First-principles data

At the MS-B86bl level, a (0001)-cut slab of Y3Co2 (ca. 12 Å thick) shows a work function of 2.36 eV. At the PBEsol level, the (10-10) surface of Y3PTe2 (space group P-3m1) (3.6 Å film) shows a work function of 4.11 eV. At the r2SCAN level, MnFePtNi3(110) (space group P4mm, No. 99) (7.4 Å thick film) shows a work function of 4.65 eV. At the PBEsol level, TiPd2(001) (space group I4/mmm, No. 139) (12.9 Å thick film) shows a work function of 4.75 eV. At the HSE06 level, Y3Al(111) (space group Pm-3m, No. 221) (10.9 Å thick film) shows a work function of 3.51 eV. At the HSE06 level, FeCo3(100) (space group I4/mmm, No. 139) (8.7 Å thick film) shows a work function of 4.07 eV. According to SCAN+rVV10, the (110) surface of NbPd2 (space group I4/mmm) (9.4 Å film) has a work function of 4.83 eV. At the WC level, the (101) surface of LaPd4Sn2 (space group I4/mcm) (14.6 Å film) shows a work function of 3.86 eV.